crystal & symmetry & system & theory & remark & volume per atom [Å^3/atom] \\
\hline
Ag$_{4}$Ge & P4/nbm & - & PBEsol & doubtful: two programs disagree under PBEsol & 17.5 \\
BaSn6 & Cmcm & - & HSE06 & - & 34.1 \\
Sn3SiC2 & P1 & at 5 GPa & r2SCAN & - & 18.4 \\
PdAu$_{3}$Sn$_{6}$ & P3m1 & (0001) plane strained biaxially by -1.6% & SevenNet-0 (machine-learned potential) & - & 24.3 \\
Si4Ge3Sn & Amm2 & - & GFN1-xTB (tight binding) & - & 23.9 \\
CoGa2O6 & Pnnm & - & PBEsol & - & 10.1 \\
WNbSeTe3 & P3m1 & - & SCAN+rVV10 & - & 24.7 \\
Co$_{2}$Ag$_{2}$Cu$_{3}$ & R3m & under an applied pressure of 6 GPa & EAM (force field) & - & 12.9 \\
CrO & P42/mmc & -0.8% biaxial strain in the (001) plane & r2SCAN & - & 11.5 \\
FeMoO4 & Cmcm & - & PET-OMat-S (machine-learned potential) & - & 14.4 \\
ordered Si$_{0.125}$Ge$_{0.875}$ & P-4m2 & under an applied pressure of 3 GPa & PBEsol & - & 21.7 \\
Pt$_{2}$AlSi & P2$_{1}$/m & - & PBEsol & - & 15.2 \\
CdSr$_{2}$MoO$_{5}$ & Immm & - & PBEsol & - & 15.7 \\
IrPd$_{2}$ & I4/mmm & - & PET-MAD-S 1.6 (machine-learned potential) & - & 14.6 \\
AlBrI$_{2}$ & P-1 & under an applied pressure of 2 GPa & r2SCAN+D3(BJ) & - & 33.7 \\
ordered InP$_{0.8}$Sb$_{0.2}$ & I-4m2 & uniaxial [001] strain of +0.75% & r2SCAN & - & 27.5 \\
LaRuPb & P4/nmm & - & AM05 & - & 25.2 \\
Pt7In3 & C2/m & - & SevenNet-0 (machine-learned potential) & - & 17.0 \\
LiZrPtGa & F-43m & - & PBEsol & - & 15.4 \\
Sn$_{2}$Zn$_{3}$Se$_{3}$Te$_{2}$ & R-3m & - & r2SCAN & - & 23.9 \\
C$_{6}$H$_{22}$Br$_{4}$N$_{2}$Sn & P-1 & under an applied pressure of 3 GPa & r2SCAN+D3(BJ) & - & 9.8 \\
TaSn2PtS8 & P2/m & -1% biaxial strain in the (001) plane & rev-vdW-DF2 & - & 21.1 \\
BaPbAu$_{2}$As$_{2}$ & P-3m1 & (11-20) plane strained biaxially by +0.8% & PBEsol & - & 24.8 \\
BeHg2SSe2 & P3m1 & - & PBEsol & - & 19.2 \\